Simulation summary

Within r2SCAN+rVV10, rutile TiO2 with 1 Zn for Ti and 2 Ta for Ti in 16 formula units (lowest arrangement found, stress-free, space group Cm, the ideal rutile cell's axes a ≤ b) (remark: not checked against measurements; the rutile cell can't hold a distortion that may lower it; functionals disagree on how polar it is; undoped rutile TiO2 comes out much too soft; includes local shifts around the defects) is found to have a mean Ti polar displacement along the a axis of 0.009 Å, a polar displacement parallel to b averaged over titanium sites of 0.009 Å and a c component of the average Ti polar displacement of 0.017 Å.